First-principles data

formula, space group, case, method, remark, result, lab value
rhombohedral SbAlP2, R3m, -, revPBE+D3, -, calculated band gap 0.00 eV, -
tetragonal MnO2 (manganese dioxide), P4_2nm, -3% equibiaxial strain in (001), SevenNet-l3i5 (machine-learned potential), -, E_strained − E_unstrained 16.56 meV/atom; average in-plane stress (tensile positive) -10.02 GPa, -
SiGe, P63/mmc, -, rVV10, doubtful: it includes the strain energy of another functional's geometry, ΔH_f 0.43 eV atom⁻¹, -
rhombohedral WSTe, R3m, -0.5% equibiaxial strain in (0001), PBE+D3(BJ), without LO-TO splitting, maximum zone-center phonon frequency (no LO-TO splitting) 395 cm^-1, -
trigonal cadmium mercury zinc telluride (CdHgZnTe3), P3m1, -, GGA-PBE, -, unit-cell parameter a 4.580 Å; unit-cell edge length c 11.27 Å; ρ 6.173 g/cm3; mean nearest-neighbour (NN) spacing 2.776 Å, -
ZrCrO2, P-6, -, GGA-PBE, -, ρ 6.237 g/cm3; mean nearest-neighbour (NN) spacing 2.130 Å; unit-cell parameter a 5.148 Å; unit-cell edge length c 6.098 Å; avg. NN distance at the Cr site (6 neighbors) 2.171 Å, -
GaP (gallium phosphide), -, -, GGA-PBE, doubtful, CBM effective mass 0.10 m0, "electron mass 0.25 m_e (n-type, cyclotron mass, B along [100], pulsed-field cyclotron resonance)"
FeCo2Ni4Au, Pmm2, -, MACE-MPA-0 (machine-learned potential), -, atomic volume 12.0 Å3/atom, -
elpasolite Cs2NaInF6, -, -, PET-OMat-S (machine-learned potential), -, v_L (polycrystal) 3.462 km s⁻¹; polycrystalline shear wave velocity 1.916 km s⁻¹; θ_D from elastic constants 239.8 K, -
Ta2CN, P3m1, -, r2SCAN+D3(BJ)-ATM, -, atomic volume 13.4 Å3/atom, -
tetragonal LiF (lithium fluoride), I4/mmm, -, vdW-DF, -, calculated minimum direct band gap 7.787 eV, "LiF (rock salt, Fm-3m): band gap 13.7 eV (mostly low-temperature values)"
chalcopyrite lithium thioindate, I-42d, -, HSE06@PBE, -, calculated band gap 3.07 eV, LiInS2 (Pna21): band gap 3.57 eV (298 K)
orthorhombic intermetallic MnFe7, Cmmm, +1% equibiaxial strain in (010), MEAM (force field), -, E_strained − E_unstrained 2.317 meV/atom; average in-plane stress (tensile positive) 3.083 GPa, -
rhombohedral magnesium beryllium zinc sulfide (MgBeZn2S4), R3m, -, PET-MAD-S 1.6 (machine-learned potential), -, bulk modulus 72 GPa, -
cubic intermetallic CoCuAl, F-43m, -, GGA-PBEsol, -, total magnetic moment per atom 0.00 μB/atom, -
hexagonal hafnium aluminum nitride (Hf4AlN3), P6_3/mmc, -, LDA, -, D(E) averaged from about 0.4 eV below to about 0.4 eV above E_F 0.239 states/eV per atom, -